Computed values

Ti4Ta9V5Ge6C12 (P3m1) by r2SCAN -> E_f -0.67 eV/atom
Ta4NiP (Pmc21) by r2SCAN -> E_f -0.46 eV/atom
Sc2TiV5Mo4B8C4 (Cmmm) by r2SCAN -> E_f -0.69 eV/atom
HfTa3Ni3Al5 (Cm) by PBEsol -> E_f -0.48 eV/atom
MgNb2O4 (Pnnm) by PBEsol -> E_f -2.61 eV/atom
Hf5ZrTi3 (P63/mcm) by r2SCAN -> E_f 0.03 eV/atom
PbHg3CdZn4Sn3O16 (P1) by r2SCAN -> E_f -1.30 eV/atom
ZnCr4Se3S (P-31m) by r2SCAN -> E_f -0.56 eV/atom
Zr3Ta2SiB8 (P-6m2) by r2SCAN -> E_f -0.90 eV/atom
ZrTa3Re4 (Im-3m) by r2SCAN -> E_f -0.44 eV/atom
CuZn2PS (P42/nmc) by r2SCAN -> E_f -0.36 eV/atom
TmNi2OsBe2 (Cmmm) by LDA -> E_f -0.41 eV/atom
Tl7CaCd12Te8F17 (Imm2) by r2SCAN+rVV10 -> E_f -1.71 eV/atom
Pb3Cd4Te5F4 (P-4m2) by r2SCAN+rVV10 -> E_f -1.25 eV/atom
Y2O2(O2) (P3121) by B3LYP -> E_f -3.26 eV/atom
Ta4CN (P-3m1) by r2SCAN -> E_f -0.81 eV/atom
KBeAs (C2/m) by r2SCAN -> E_f -0.56 eV/atom
LiC9 (P6/mmm) by r2SCAN -> E_f -0.02 eV/atom
TiRh4Al (I4/mmm) by r2SCAN -> E_f -0.79 eV/atom
gamma′-Ni3Al (Pm-3m) by r2SCAN -> E_f -0.42 eV/atom; vs observed: formation enthalpy -150.8 kJ/mol (298 K)
Mg4Zn4TeS7 (F-43m) by r2SCAN -> E_f -1.24 eV/atom
Ba11SnO12 (Cm) by PBEsol -> E_f -2.51 eV/atom
Mg2Pd8P (P4/mmm) by r2SCAN -> E_f -0.55 eV/atom
Nb2GaN (P63/mmc) by r2SCAN -> E_f -0.81 eV/atom